According to r²SCAN, the (0001) surface of AlSi2C2N in P3m1 (remark: may be polar) has an E_surf of 3.8 J/m2.
At the r2SCAN+rVV10 level, TlBiO3(010) in Pcca, orthorhombic shows an E_surf of 0.6 J/m2.
At the r²SCAN level, the (001) surface of Cd2InO2(BO3) in Pbam, orthorhombic shows an E_surf of 0.9 J/m2.
At the r²SCAN level, NbGe(210) in P213, cubic shows an E_surf of 1.9 J/m2.
At the r²SCAN level, the (100) surface of YScZr4V6N6 in Pmm2 shows an E_surf of 1.3 J/m2.
At the r²SCAN level, Ti6TaSnO(101) in Pmn21, orthorhombic shows an E_surf of 1.9 J/m2.
According to r²SCAN, TaW3(331) in Fm-3m, cubic has an E_surf of 3.7 J/m2.
According to r²SCAN, monoclinic double perovskite Sr2ScNbO6(001) has an E_surf of 1.2 J/m2.
At the r²SCAN level, Al2HfO5(110) in Pbam, orthorhombic shows an E_surf of 1.6 J/m2.
At the r²SCAN level, PdSn2(211) in I4/mcm, tetragonal shows an E_surf of 0.5 J/m2.
At the r²SCAN level, LiTi2SiO2(10-12) in P63/mmc, hexagonal shows an E_surf of 1.3 J/m2.
At the r2SCAN+rVV10 level, Cd6Te5S(22-1) in Cm, monoclinic shows an E_surf of 0.5 J/m2.
At the GGA-PBEsol level, Ho2Pt(011) in Pnma, orthorhombic shows an E_surf of 1.3 J/m2.
At the r²SCAN level, Nb(110) shows an E_surf of 2.2 J/m2. As measured, Nb (Im-3m) has a mean surface energy of 2.1 J/m² (high temperature, near melting point).
According to r²SCAN, ZrTaRu2SbTe(201) in P-4m2, tetragonal (remark: may be polar) has an E_surf of 1.9 J/m2.
According to r²SCAN, Ti2GaN(150) in Cmcm, orthorhombic has an E_surf of 1.7 J/m2.
At the r²SCAN level, MgBeO2(110) in I-42d, tetragonal shows an E_surf of 1.4 J/m2.
At the r2SCAN+rVV10 level, NASICON-type NaMo2(PO4)3(10-14) shows an E_surf of 1.1 J/m2.
According to r²SCAN, Zn10Pd3O16(001) in Pmmm, orthorhombic has an E_surf of 0.9 J/m2.
At the r²SCAN level, Ti4AgGa7Al4(112) in Immm, orthorhombic shows an E_surf of 1.3 J/m2.
According to r²SCAN, HfTi2N3(10-11) in P63/mmc, hexagonal has an E_surf of 2.0 J/m2.
According to r²SCAN, gamma-NaAlO2(101) has an E_surf of 1.4 J/m2.
At the r²SCAN level, the (015) surface of VNiPt in Imm2 (no spin) shows an E_surf of 2.7 J/m2.
According to r²SCAN, CsPa3O2N4(0001) in P-3m1, trigonal has an E_surf of 0.4 J/m2.